Q: What does DD-RSH-CAM give for Zn on Al's site in GaAlSb2 (P-4m2) (an ordered alloy)?
A: The dNN(Zn–Sb) at q = -1 is 2.64 Å and the magnitude of the Zn displacement from its lattice site for defect charge -1 is 0.01 Å.